Simulation summary

According to PET-OMat-S (machine-learned potential), ordered Sc0.8In0.2N (space group Immm, orthorhombic) has an enthalpy of formation of -1.5 eV atom⁻¹.
According to DFT-PBEsol, Hf3WO8 (space group C222) has an enthalpy of formation of -3.1 eV atom⁻¹.